DFT results

BLYP run on C40 chromium disilicide finished: heat of formation = 0.0 eV per atom [lab value: formation enthalpy = -80 kJ/mol (298 K)]